Computed values

With optB88-vdW//rev-vdW-DF2, we obtain for the surface reaction cyclo[C(CHCH$_{2}$)CHCHCHCH](ads) → cyclo[C(CHCH)CHCHCHCH](ads) + H(ads) on RuAl(110) with mixed Al/Ru termination (remark: the same calculation in rev-vdW-DF2 missed its lab check) an activation barrier from the adsorbed reactant of 0.28 eV.

With optB88-vdW//rev-vdW-DF2, we obtain for the reaction Si2H6* → 2 SiH3* on Si-terminated CoSi2(111) precovered with 3.4 acac per nm² (1.49 nm² cell, acac: acetylacetonate) (remark: the same calculation in rev-vdW-DF2 missed its lab check on clean surfaces' barriers; the layer has a lower arrangement that the search missed; the barrier may be too high, as the path starts above the reactants' lowest state; the surface itself rearranges; the layer rearranges into a higher form than its reference, and a lower one may exist; the barrier may be too low, as DFT didn't follow the whole path) an activation barrier from the adsorbed reactant of 1.67 eV and an energy of the transition state relative to the gas-phase reactant of 1.29 eV.

Calculations on the reaction CH3N(C)CH2CHCH2* → CH3N(C)CH2CCH2* + H* on Ni(111) with r2SCAN+rVV10//rev-vdW-DF2 (remark: the same calculation in rev-vdW-DF2 missed its lab check) yield an activation barrier from the adsorbed reactant of 0.65 eV.

Calculations on the reaction Ru(EtCp)2* → Ru(cyclo[C(CH2CH3)CCHCHCH])(EtCp)* + H* on Ru(10-15) precovered with 5.9 NH per nm² (1.69 nm² cell) with RPBE//rev-vdW-DF2 (remark: the layer rearranges into a higher form than its reference, and a lower one may exist; an adsorbate's ring lies on the surface, and has nearly left its metal; an adsorbed state may be short-lived; the search may have missed a lower arrangement of the layer; the barrier may be too low, as DFT didn't follow the whole path; the reactant is unbound in this method, so this means little) yield an activation barrier from the adsorbed reactant of 0.69 eV.

Calculations on SiH$_{3}$N(CH$_{3}$)$_{2}$(ads) → N(CH$_{3}$)$_{2}$(ads) + SiH$_{3}$(ads) on Si-terminated MoSi$_{2}$(112) (tetragonal phase) precovered with 6.5×10¹⁴ Br atoms/cm² (surface cell area 1.24 nm²) with optB88-vdW//rev-vdW-DF2 (remark: the same calculation in rev-vdW-DF2 missed its lab check on clean surfaces' barriers; the surface itself rearranges; the layer rearranges into a higher form than its reference, and a lower one may exist; the layer has a lower arrangement that the search missed; the barrier may be too high, as the path starts above the reactants' lowest state) yield an activation barrier from the adsorbed reactant of 1.81 eV.

Calculations on the reaction TiCp2(NH)* → TiCp2* + NH* on N/Ti-terminated TiN(100) with optB88-vdW//rev-vdW-DF2 (remark: the same calculation in rev-vdW-DF2 missed its lab check) yield an activation barrier from the adsorbed reactant of 2.41 eV.

Calculations on dissociation of adsorbed Rh(cyclo[CH$_{2}$CH$_{2}$CHCHCH$_{2}$CHCHCH]) into Rh* and cyclo[CH$_{2}$CH$_{2}$CHCHCH$_{2}$CHCHCH]* on Rh(100) with r2SCAN+rVV10//rev-vdW-DF2 (remark: the same calculation in rev-vdW-DF2 missed its lab check; DFT didn't follow the whole path) yield an activation barrier from the adsorbed reactant of 0.98 eV.

Calculations on SiH$_{3}$CH$_{3}$* → SiH$_{2}$CH$_{3}$* + H* on the Ni-terminated (100) surface of δ-Ni$_{2}$Si (b < a < c setting) with 7.6 CH$_{3}$/nm² preadsorbed (surface cell area 1.05 nm²) with r2SCAN+rVV10//rev-vdW-DF2 (remark: the same calculation in rev-vdW-DF2 missed its lab check on clean surfaces' barriers; the layer rearranges into a higher form than its reference, and a lower one may exist; the search may have missed a lower arrangement of the layer; getting through the layer probably has a higher barrier) yield an activation barrier from the adsorbed reactant of 0.32 eV and an energy of the transition state relative to the gas-phase reactant of 0.08 eV.

Calculations on the formation of 2 H* from surface-bound H$_{2}$ on the (321) facet of Mo with 2.4 Cp rings per nm² already adsorbed (surface cell area 1.67 nm²) with RPBE//rev-vdW-DF2 (remark: the layer has a lower arrangement that the search missed) yield an activation barrier from the adsorbed reactant of 0.16 eV, a reverse activation barrier from the separately adsorbed products of 1.02 eV and an energy of the transition state relative to the gas-phase reactant of -0.05 eV.

Calculations on the reaction SiH3CH3* → CH3* + SiH3* on Co/Si-terminated CoSi(100) precovered with 13.7 Si per nm² (1.17 nm² cell) with rev-vdW-DF2 (remark: this method missed its lab check on clean surfaces' barriers) yield an activation barrier from the adsorbed reactant of 1.70 eV, a reverse activation barrier from the separately adsorbed products of 2.80 eV and an energy of the transition state relative to the gas-phase reactant of 1.37 eV.

Calculations on the decomposition of surface-bound IrCl₃ to surface-bound IrCl₂ and Cl on Si-terminated IrSi(011) (b < a < c) bearing an I precoverage of 8.3 per nm² (slab cell with a surface area of 1.57 nm²) with RPBE//rev-vdW-DF2 (remark: the layer rearranges into a higher form than its reference, and a lower one may exist; it may split as it lands; only an estimate, as no saddle converged) yield an activation barrier from the adsorbed reactant of 0.31 eV.

Calculations on B–F bond scission of BF* to B* + F* over Ir(100) with rev-vdW-DF2 (remark: this method missed its lab check) yield an activation barrier from the adsorbed reactant of 1.95 eV.

Calculations on Al(CH$_{3}$)$_{3}$Cl(a) → Al(CH$_{3}$)$_{2}$Cl(a) + CH$_{3}$(a) on the tungsten (110) surface with RPBE//rev-vdW-DF2 (remark: a bond is so stretched that an adsorbate may be little more than its pieces) yield an activation barrier from the adsorbed reactant of 0.03 eV.

Calculations on *SiHF → *SiF + *H on Mo$_{5}$Si$_{3}$(110) (Si-terminated) with rev-vdW-DF2 (remark: this method missed its lab check; the barrier may be too low, as DFT didn't follow the whole path) yield an activation barrier from the adsorbed reactant of 0.58 eV.

With RPBE//rev-vdW-DF2, we obtain for the reaction AlCl3* → AlCl2* + Cl* on Al-terminated θ-CuAl2(001) precovered with 3.8 (Cp) per nm² (1.83 nm² cell) (remark: the surface itself rearranges; the layer rearranges into a higher form than its reference, and a lower one may exist; the search may have missed a lower arrangement of the layer; only an estimate, as no saddle converged) an activation barrier from the adsorbed reactant of 2.16 eV.

With RPBE//rev-vdW-DF2, we obtain for CH$_{3}$CCH(ads) → CH$_{3}$CC(ads) + H(ads) on Al/Cu-terminated η2-CuAl(001) in the b < c < a axis setting an activation barrier from the adsorbed reactant of 1.84 eV and an energy of the transition state relative to the gas-phase reactant of 0.49 eV.

Calculations on *NH$_{2}$N → *NH$_{2}$ + *N over Pt(111) with RPBE//rev-vdW-DF2 yield an activation barrier from the adsorbed reactant of 1.07 eV.

With rev-vdW-DF2, we obtain for the dissociation of adsorbed CH$_{2}$CHN(CH$_{2}$)CH$_{2}$ into adsorbed CH$_{2}$CHNCH$_{2}$ and CH$_{2}$ on the Al-terminated Ni$_{2}$Al$_{3}$(10$\bar{1}$1) surface (remark: this method missed its lab check) an activation barrier from the adsorbed reactant of 1.62 eV.

Calculations on the reaction Al(hfac)(CH3)2* → Al(CH3)2* + hfac* on Cu(111) (hfac: hexafluoroacetylacetonate) with r2SCAN+rVV10//rev-vdW-DF2 (remark: the same calculation in rev-vdW-DF2 missed its lab check; only an estimate, as no saddle converged) yield an activation barrier from the adsorbed reactant of 0.99 eV and an energy of the transition state relative to the gas-phase reactant of 0.16 eV.

With RPBE//rev-vdW-DF2, we obtain for *N(CH$_{3}$)$_{2}$ → *CH$_{3}$NCH$_{2}$ + *H on NiAl(100) (Al-terminated) (remark: the barrier may be too low, as DFT didn't follow the whole path) an activation barrier from the adsorbed reactant of 0.82 eV.

Calculations on AlH(CH$_{3}$)$_{2}$* → Al(CH$_{3}$)$_{2}$* + H* on Cl-precovered Al/Rh-terminated RhAl(110) (5.9 Cl/nm²) (surface cell area 1.01 nm²) with r2SCAN+rVV10//rev-vdW-DF2 (remark: the same calculation in rev-vdW-DF2 missed its lab check on clean surfaces' barriers; a bond is so stretched that an adsorbate may be little more than its pieces; the layer rearranges into a higher form than its reference, and a lower one may exist; it may split as it lands) yield an activation barrier from the adsorbed reactant of 0.06 eV.

Calculations on the reaction HI* → H* + I* on Si-terminated tetragonal WSi$_{2}$(112) precovered with 6.4 I per nm² (surface cell area 1.24 nm²) with rev-vdW-DF2 (remark: this method missed its lab check on clean surfaces' barriers; the surface itself rearranges) yield an activation barrier from the adsorbed reactant of 0.59 eV, a reverse activation barrier from the separately adsorbed products of 1.51 eV, an energy of the transition state relative to the gas-phase reactant of 0.31 eV and an energy of the transition state less that on the clean surface, both relative to the gas of 0.65 eV.

With r2SCAN+rVV10//rev-vdW-DF2, we obtain for the reaction Ni(EtCp)2* → Ni(cyclo[C(CHCH3)CHCHCHCH])(EtCp)* + H* on Ni/Si-terminated NiSi(111) precovered with 3.9 CH3 per nm² (surface cell area 1.54 nm²) (remark: the same calculation in rev-vdW-DF2 missed its lab check on clean surfaces' barriers) an activation barrier from the adsorbed reactant of 0.99 eV and an energy of the transition state less that on the clean surface, both relative to the gas of 0.66 eV.

With rev-vdW-DF2, we obtain for the surface reaction Ta(CH$_{3}$O)$_{4}$(NH$_{2}$)* → Ta(CH$_{3}$O)$_{4}$* + NH$_{2}$* on the N termination of ε-phase TaN(10$\bar{1}$1) (remark: this method missed its lab check; a bond is so stretched that an adsorbate may be little more than its pieces) an activation barrier from the adsorbed reactant of 0.65 eV.